DFT results

formula; symmetry; case; theory; remark; result
alpha-quartz silica; P3221, No. 154; Ag_{Si}, spin-polarized, total moment 1 μB at charge state 0 and 0 μB at charge state -1; r2SCAN; "a lower electronic state was found; such values missed their lab check"; "relaxation energy in charge state 0, from the equilibrium geometry of charge state -1 0.93 eV; Huang–Rhys factor in charge state 0, starting from the geometry of charge state -1 45; effective vibrational quantum ħΩ at charge 0 along the generalized coordinate Q between charge states 0 and -1 14 meV; relaxation energy in charge state -1, from the equilibrium geometry of charge state 0 0.86 eV; Huang–Rhys factor in charge state -1, starting from the geometry of charge state 0 32; effective vibrational quantum ħΩ at charge -1 along the generalized coordinate Q between charge states 0 and -1 18 meV"
Al7BN8; Cm, No. 8; Ni_{B}, ordered phase of the alloy; r2SCAN; -; "local magnetic moment on the Ni atom in charge state -1, within its PAW sphere 1.57 μB; local magnetic moment on the Ni atom in charge state -2, within its PAW sphere 0.93 μB"
bare GaN(10-10) surface; -; "surface N atom (bonded to 3 Ga, and to Ta of the adsorbate; 0.1 Å above the adsorbate-free surface's top heavy atom; one of 2 alike) beside intact adsorbed TaCl5, θ = 1.01 nm⁻²"; r²SCAN ΔSCF on r²SCAN+rVV10 geometries; "its lab check passed, but had no case like this; partly dissociated, with a bond stretched by over 18%"; "EB(N 1s) (adsorbate-free surface E_vac = 0, calibrated to one experimental line) 402.04 eV; N 1s binding energy shift relative to the substrate peak 0.25 eV; initial-state contribution to the substrate-referenced nitrogen 1s binding-energy shift 0.37 eV; final-state component of the N 1s CLS (referenced to the substrate line) -0.12 eV"
reaction Rh(CH2CHCHCH2)(Cp)* + O* → Rh(Cp)* + CH2CHCHCH2O* on Rh(211) precovered with 7.9 O per nm²; -; in-plane cell area 1.78 nm²; r²SCAN+rVV10//rev-vdW-DF2; "the same calculation in rev-vdW-DF2 missed its lab check on clean surfaces' barriers; the layer rearranges into a higher form than its reference, and a lower one may exist; the slab's lower magnetic state isn't used"; energy barrier measured from the isolated adsorbed reactants 2.16 eV